Computed values

| compound | case | functional | remark | ΔE_elec (quartet − doublet) [eV] |
|---|---|---|---|---|
| gaseous RhCl2(OH)⁻ | doublet, anion of: dichloro(hydroxo)rhodium | ωB97M-V//ωB97X-D3(BJ) | - | 0.38 |
| gaseous ReBr5⁺ | doublet, cation of: rhenium pentabromide | PBE0-D3(BJ)//ωB97X-D3(BJ) | - | 0.35 |
| gaseous RhMeCl2⁺ | doublet, cation of: dichloro(methyl)rhodium | PBE0-D3(BJ)//ωB97X-D3(BJ) | a ground state's spin is unsure | -0.09 |
| gaseous HfCp(NMe2)⁻ | doublet, anion of: (cyclopentadienyl)(dimethylamido)hafnium | B2GP-PLYP-D3(BJ)//ωB97X-D3(BJ) | spin-contaminated | 0.52 |
| gaseous RhI⁻ | doublet, anion of: rhodium monoiodide | PBE0-D3(BJ)//ωB97X-D3(BJ) | - | 0.12 |
| gaseous TiF2(NH3)⁻ | doublet, anion of: amminedifluorotitanium | PBE0-D3(BJ)//ωB97X-D3(BJ) | - | 0.13 |